First-principles data

With r2SCAN+rVV10, we obtain for Ba10N5Br4Cl (R-3m) a formation enthalpy of -1.53 eV atom⁻¹.
With r2SCAN+rVV10, we obtain for RhI3 (P-1, triclinic) a formation enthalpy of -0.30 eV atom⁻¹. Experiment gives RhI3 (C2/m) a formation enthalpy of -40 kcal/mol (298 K).
With r2SCAN+rVV10, we obtain for K2Ge2Se5 (C2/c, monoclinic) a formation enthalpy of -0.79 eV atom⁻¹.
With r²SCAN, we obtain for SbCl3 (P6_3/m, hexagonal) a formation enthalpy of -0.90 eV atom⁻¹. In the lab, SbCl3 (Pnma) shows a formation enthalpy of -91.3 kcal/mol (298 K).
With r2SCAN+rVV10, we obtain for SrRaAs2 (P6_3/mmc, hexagonal) a formation enthalpy of -1.22 eV atom⁻¹.
Calculations on Ce3Li2P2O4 (I4/mmm, tetragonal) with r²SCAN yield a formation enthalpy of -2.57 eV atom⁻¹.
Calculations on ThIrAu (I4/mmm) with PBE yield a formation enthalpy of -0.82 eV atom⁻¹.
Calculations on Li2TeCl6 (P-31m, trigonal) with r2SCAN+rVV10 yield a formation enthalpy of -1.38 eV atom⁻¹.
With r²SCAN, we obtain for NaAgNb2O6 (Pmc21) a formation enthalpy of -2.41 eV atom⁻¹.
Calculations on AlMoSi (P3_212, trigonal) with r²SCAN yield a formation enthalpy of -0.41 eV atom⁻¹.
Calculations on Sn2Hg2BaNa (P-6m2, hexagonal) with PBE yield a formation enthalpy of -0.42 eV atom⁻¹.
Calculations on SrSn2P2 (R-3m) with HSE06+D3 yield a formation enthalpy of -0.63 eV atom⁻¹.
With r²SCAN, we obtain for Ga2Pt2Sr (I4/mmm, tetragonal) a formation enthalpy of -0.90 eV atom⁻¹.
With r²SCAN, we obtain for AgTe2 (Pa-3, cubic) a formation enthalpy of -0.04 eV atom⁻¹.
Calculations on SnAuLi3 (R3m, rhombohedral) with r2SCAN+rVV10 yield a formation enthalpy of -0.48 eV atom⁻¹.
Calculations on LiRbSiO3 (Cc, monoclinic) with r²SCAN yield a formation enthalpy of -2.59 eV atom⁻¹.
With r2SCAN+rVV10, we obtain for BaP3 (C2/m) a formation enthalpy of -0.82 eV atom⁻¹.
With r²SCAN, we obtain for Li2(N3)Cl (C2/m) a formation enthalpy of -0.79 eV atom⁻¹.
With r²SCAN, we obtain for Na2SbAsF12 (P312, trigonal) a formation enthalpy of -2.65 eV atom⁻¹.
Calculations on MoTa (P4/nmm, tetragonal) with r²SCAN yield a formation enthalpy of -0.14 eV atom⁻¹.
With r2SCAN+rVV10, we obtain for CsCuZnS2 (I-4m2) a formation enthalpy of -0.94 eV atom⁻¹.
Calculations on Sc2Ba3O6 (I4/mmm, tetragonal) with r²SCAN yield a formation enthalpy of -3.33 eV atom⁻¹.
Calculations on AlCsSbBr7 (Cm, monoclinic) with r²SCAN yield a formation enthalpy of -1.25 eV atom⁻¹.
Calculations on Na3Mg2TaO6 (C2/m) with r²SCAN yield a formation enthalpy of -2.67 eV atom⁻¹.